First-principles data

HfIr3 (Pm-3m), (100) surface, ending in half a plane of Ir over HfIr
functional: DFT (r2SCAN)
surface energy γ: 3.09 J m⁻²

Mn3GeC (Pm-3m), (110) surface, ending in half a plane of Mn over MnGeC
functional: DFT (r2SCAN)
surface energy γ: 1.55 J m⁻²

Sr2RhN (P4/mmm), (100) surface, ending in half a plane of Sr over SrRhN
functional: r²SCAN+rVV10
surface energy γ: 0.63 J m⁻²

GeSiO4 (P3121), (01-11) surface, ending in half a plane of GeO2 over GeO2 and Si
functional: DFT (r2SCAN)
surface energy γ: 1.41 J m⁻²

Pt₄B₃ (No. 15), (110)-oriented surface, terminated by B over Pt and PtB
functional: DFT (r2SCAN)
surface energy γ: 1.57 J m⁻²

LiYSiO₄ (No. 14), (121̄)-oriented surface, terminated by Li over O, O, 2 O, 2 O, O, O and LiY₂Si₂
functional: DFT (r2SCAN)
surface energy γ: 0.95 J m⁻²

Sr₃In₄Pb (No. 63), (010)-oriented surface, terminated by 2 Sr over 2 In
functional: DFT (r2SCAN)
surface energy γ: 0.50 J m⁻²

6H-Ba₃InRu₂O₉, (101̄0)-oriented surface, terminated by half a layer of Ba₂In₂ over O
functional: DFT (r2SCAN)
surface energy γ: 0.95 J m⁻²